Computed values

We ran r2SCAN meta-GGA on tetragonal Ba₃MgAg₂ (P4/mmm) and found that its ⟨q_Bader⟩(Ba) is 1.05 e, its ⟨q_Bader⟩(Mg) is -0.80 e and its ⟨q_Bader⟩(Ag) is -1.18 e.

When tetragonal Co₄IrGa₅ (P4/mmm) is calculated with r2SCAN meta-GGA, the ⟨q_Bader⟩(Co) is -0.31 e, the ⟨q_Bader⟩(Ir) is -0.95 e and the ⟨q_Bader⟩(Ga) is 0.44 e.

We ran r2SCAN+U on monoclinic Li₂NiO₃ (C2/m) and found that its ⟨q_Bader⟩(Li) is 0.90 e, its ⟨q_Bader⟩(Ni) is 1.54 e and its ⟨q_Bader⟩(O) is -1.11 e.

We ran r2SCAN+U+rVV10 on tetragonal Cs₂CuNiCl₆ (I4/mmm) and found that its ⟨q_Bader⟩(Cs) is 0.86 e, its ⟨q_Bader⟩(Cu) is 1.00 e, its ⟨q_Bader⟩(Ni) is 1.18 e and its ⟨q_Bader⟩(Cl) is -0.65 e.